* Si vacancy with 2 N in place of 2 C beside it near the interface of SiO2 on the polar faces of 4H-SiC, 3.2 Å into the 4H-SiC from interface 1, the Si face, (0001), of 4H-SiC against SiO2: HSE (remark: one site in one model; the defect moves or rebonds away from this site; not checked against measurements) passivation reaction energy (negative if exothermic) exchanging atoms with N2 molecules and graphite (Fermi level at mid-gap of 4H-SiC) -5.62 eV